First-principles data

ordered Mg0.25Zn0.75O (Cc) | PBEsol+D3(BJ) (remark: doubtful: it includes the strain energy of another functional's geometry) | relative energy vs. Pc ordering: 0.120 meV per atom
ordered Ta0.5Nb0.5P (P1), Imm2 order | HSEsol (remark: doubtful: it includes the strain energy of another functional's geometry) | relative energy vs. Pc ordering: -0.010 meV per atom